Ca6AsP2I3 (C2/m) by r2SCAN+rVV10 → VB1–VB2 splitting 0.00 eV
CsGaAsH (P3m1) by r2SCAN+rVV10 → VB1–VB2 splitting 0.00 eV